Calculated properties

an O vacancy holding one H in amorphous InGaZnO4 (cooled at 3 K/ps) (mean over sites) was studied in HSE06 + transition-state theory with r2SCAN prefactors (remark: a learned potential made the glass; not checked against measurements; in r2SCAN it would probably ionise first at some sites), where its log10 of the lowest-barrier hop's rate per second (charge +1, from H on metal to a hydroxyl, at 100 °C) equals -3.5, its log10 of the lowest-barrier hop's rate per second (charge +1, from H on metal to a hydroxyl, at 250 °C) equals 1.3 and its log10 of the lowest-barrier hop's rate per second (charge +1, from H on metal to a hydroxyl, at 400 °C) equals 4.1.